First-principles data

1. a-In-Zn-O (cation ratio In:Zn = 1:3), Zn atom (bonded to 5 O at 1.97 to 2.29 Å), sample 7, generated by quenching, no defect introduced: r2SCAN with semicore states (remark: such values missed their lab check; a learned potential made the glass) ⁶⁷Zn quadrupolar coupling constant C_Q -21.4 MHz
2. TiSi₂ (Fddd, orthorhombic), Cl on Si's site near Si on Ti's site, a shortest, b intermediate, c longest: r²SCAN defect relaxation volume (192-site supercell) 7.5 Å³, shortest defect–Ti distance 2.43 angstrom, Bader charge of the Cl defect atom -0.78 e
3. zinc-blende BN, silicon replacing boron paired with carbon replacing boron, charge 0, Cs symmetry, atom: the defect's C, with 3 N and 1 Si as neighbours: HSE06 at r2SCAN's lattice Einstein wavenumber ν̃_E in the stiffest direction with the remaining atoms held fixed 1010 cm⁻¹
4. Cu(hfac) adsorbed on Al/Cu-terminated η2-CuAl(001) (axes b < c < a), hfac: hexafluoroacetylacetonate: rev-vdW-DF2 net Bader charge of the adsorbate -2.39 e, ΔΦ_ads at an area of 1.48 nm² per adsorbate 0.70 eV, highest unscaled harmonic adsorbate frequency ω_max 3097 cm⁻¹
5. hexagonal La₂O₃ (P3̄m1, trigonal), antimony replacing lanthanum, spin magnetic moments of 1 and 0 μB in charge states -1 and -2, respectively, metastable in charge state -2: r²SCAN (remark: one charge is never the lowest (negative U); the host also self-traps holes; such values missed their lab check) emission linewidth at 0 K for hole capture by the -2 charge state 0.44 eV
6. atomic O on Al–Co-terminated CoAl(110) in the presence of 6.6 adsorbed CO per nm², lateral cell area: 0.91 nm²: r2SCAN+rVV10//rev-vdW-DF2 (remark: the same calculation in rev-vdW-DF2 missed its lab check on clean surfaces; the energy of spin polarization is rev-vdW-DF2's; the slab's lower magnetic state isn't used) formation energy w.r.t. H₂O(g) + H₂(g) -1.21 eV, ΔΔE_ads vs. clean surface (positive = weaker binding) -0.38 eV
7. the reaction Pt(CH3)2(CO)2* → Pt(CH3)2(CO)* + CO* on Si-terminated PtSi(011) (axes b < a < c) precovered with 17.7 Pt per nm², 1.58 nm² cell: harmonic transition-state theory on optB88-vdW//rev-vdW-DF2 (remark: the same calculation in rev-vdW-DF2 missed its lab check on clean surfaces' barriers; may be too fast, as any rise to the separated fragments isn't counted) log10 of the reaction probability per incident gas molecule at 300 °C 0.0
8. La- and V-codoped o-HfO₂ (Pca2₁), La at 3.12% and V at 3.12% of the cation sublattice, stress-free, Hf₃₀LaVO₆₄ SQS supercell, one configuration: r2SCAN+rVV10 (remark: not checked against measurements) Hill bulk modulus, BH 193 GPa, GH 106 GPa
9. o-HfO₂ (Pca2₁, orthorhombic), nitrogen replacing oxygen paired with magnesium replacing hafnium, charge +2, spin 1/2, on the O site with 3 Hf at a mean 2.10 Å, about C1 symmetry, nucleus: Mg with 6 O at 1.93 to 2.36 Å and 1 N at 2.29 Å, part of the defect, 2.29 Å from the atom with the most spin: HSE (remark: the electron may be partly the host's own; the isotropic part lacks core polarization) A_iso(²⁵Mg) 2.17 MHz, anisotropic ²⁵Mg hyperfine coupling constant b (A∥ = a + 2b) 0.18 MHz
10. 2% biaxially compressed free-standing ML 2H-MoS₂ containing one Ta_Mo defect: r2SCAN+rVV10 (remark: a lower bound, as the guest's own compounds aren't counted; not checked against measurements) formation energy of the neutral defect under Mo-rich conditions, with μ_Ta referenced to bcc Ta -0.12 eV, formation energy of the neutral defect under S-rich conditions, with μ_Ta referenced to bcc Ta -2.86 eV
11. bond scission in CH₃OH* to give CH₃* and OH* on Ir(111) with a pre-existing CO adlayer of density 3.9 nm⁻², lateral cell area: 1.03 nm²: optB88-vdW//rev-vdW-DF2 (remark: the same calculation in rev-vdW-DF2 missed its lab check on clean surfaces' barriers) barrier height from the adsorbed reactant to the transition state 1.98 eV, activation energy of the reverse reaction from the separately adsorbed products 1.85 eV, saddle-point energy with respect to the gaseous reactant 1.36 eV, coverage-induced shift of the transition-state energy from its clean-surface value, both relative to the gas phase -0.05 eV
12. tetragonal SrTiO₃ (I4/mcm, tetragonal), magnesium replacing titanium, spin magnetic moments of 0 and 1 μB in charge states 0 and -1, respectively, metastable in charge state -1: HSE (remark: one charge is never the lowest (negative U); depends on the cell's size; may include a distortion of the host itself) (0/−) CTL above the VBM 1.04 eV, (0/−) CTL below the CBM 2.31 eV